formula; space group; theory; result
Cu2GaAlS4; I-42m; DFT-r2SCAN; "bulk over shear modulus 2.32; longitudinal sound speed 5.92 km/s; transverse sound speed 3.10 km/s; mean sound speed 3.47 km/s; Debye temperature 391 K; minimum lattice thermal conductivity 0.97 W/(m K)"
Ta4BTe8; Pbam; r2SCAN+rVV10; "mean Bader basin volume (Ta) 14.4 Å³; mean Bader basin volume (B) 13.2 Å³; mean Bader basin volume (Te) 33.8 Å³"
As1 Cu5 Pd4; C2/m; DFT-r2SCAN; "interband ε2 (3 eV) 10; interband ε2 (5 eV) 5.7"
Mg1 Pd2 Sc4 Zn1; R-3m; DFT-r2SCAN; "permittivity at 633 nm (ε1) -1.4; permittivity at 633 nm (ε2) 7.0"